r2SCAN run on UPtSb (P63/mmc) finished: calculated band gap Eg = 0.00 eV
HSE06 run on trigonal LaAg2NaP2 (P-3m1) finished: calculated band gap Eg = 0.38 eV
PBEsol run on tetragonal Ga4Pd3AuSr2 (P-4m2) finished: calculated band gap Eg = 0.00 eV
PBEsol run on tetragonal AgGaBa2O4 (P4/mmm) finished: calculated band gap Eg = 1.24 eV
HSE06 run on tetragonal SnZnPt2Ca (P4/nmm) finished: calculated band gap Eg = 0.00 eV
HSE06 run on cubic yttrium pyrosilicate (Fd-3m), -0.5% [110] uniaxial strain finished: calculated band gap Eg = 6.67 eV
HSE06 run on cubic Co2NbGe (Fm-3m) finished: calculated band gap Eg = 0.00 eV
HSE06+D3(BJ) run on hexagonal ordered In0.25Al0.75Te (P63mc) finished: calculated band gap Eg = 1.39 eV
r2SCAN run on hexagonal Al6CoGe2 (P-6), ε = -4.5% along [11-20], all other strain components zero finished: calculated band gap Eg = 0.00 eV
HSE06 run on ZnWO4 (P2/c), -1% uniaxial strain along [001] finished: calculated band gap Eg = 4.46 eV
HSE06 run on tetragonal Sn3CGe2 (P-4m2) finished: calculated band gap Eg = 0.00 eV
LAK run on Al3Sc2In2N7 (I4/mmm) finished: calculated band gap Eg = 1.17 eV
r²SCAN+D3(BJ) run on tetragonal ZrBi2Ag2O4Se2 (I4/mmm) finished: calculated band gap Eg = 0.95 eV
optB88-vdW run on tetragonal ZnBa2N2 (I4/mmm) finished: calculated band gap Eg = 0.50 eV
HSE06+D3(BJ) run on monoclinic ruthenium(VIII) oxide (C2/c), -0.75% [100] uniaxial strain finished: calculated band gap Eg = 3.48 eV
rMS-RPBEl run on tetragonal IrV2 (I4/mmm) finished: calculated band gap Eg = 0.00 eV; vs measured: IrV2 (phase not stated): band gap 0 eV (a metal, no gap)
HSE06+D3 run on triclinic C18H10Cl2O2Se2 (P-1) finished: calculated band gap Eg = 1.91 eV
r2SCAN run on Cu2GaAlS4 (P1) finished: calculated band gap Eg = 0.75 eV
M11 run on tetragonal germanium(IV) iodide (I-42m), at p = 6 GPa finished: calculated band gap Eg = 5.36 eV
HSE06 run on tetragonal CuRuCaSi2 (I-4m2), -1.5% biaxial (001) strain at constant perpendicular cell length finished: calculated band gap Eg = 0.00 eV
HSE06+D3(BJ) run on rhombohedral Sb (R-3m), +3% shear strain between [11-20] and [0001] finished: calculated band gap Eg = 0.00 eV; vs measured: unstrained Sb (amorphous): band gap 0.1 eV
TASK run on hexagonal dichromium nitride, at p = 12 GPa finished: calculated band gap Eg = 0.00 eV; vs measured: Cr2N (P-31m) at ambient pressure: band gap 0 eV (metallic, no gap)
LDA run on orthorhombic oxygen difluoride (Pnma), at p = 6 GPa finished: calculated band gap Eg = 1.80 eV
rev-vdW-DF2 run on trigonal TiHf2SSe5 (P3m1), +1.5% equibiaxial strain in (0001) finished: calculated band gap Eg = 0.00 eV
HSEsol run on trigonal V2SnHf2Te10 (P-3m1) finished: calculated band gap Eg = 0.00 eV
HSE06 run on Co3RuNi4Si4 (P-1), +2% biaxial strain in the (100) plane finished: calculated band gap Eg = 0.00 eV
HSE06 run on Hf5AgIn4 (P4/mmm) finished: calculated band gap Eg = 0.00 eV
HSE06 run on rhombohedral Ga7P2As4Sb (R3m) finished: calculated band gap Eg = 0.55 eV
PBEsol run on Pd2AsTe3 (P-3m1) finished: calculated band gap Eg = 0.00 eV
evGW0@PBEsol run on trigonal ordered W0.5Mo0.5Se0.25Te1.75 (P3m1), +2% [1-100] uniaxial strain finished: calculated band gap Eg = 0.83 eV
HSE06+D3(BJ) run on TiWS3Se (R3m) finished: calculated band gap Eg = 0.00 eV
PBEsol+D3(BJ) run on monoclinic SnLi2Te3 (Cc) finished: calculated band gap Eg = 1.03 eV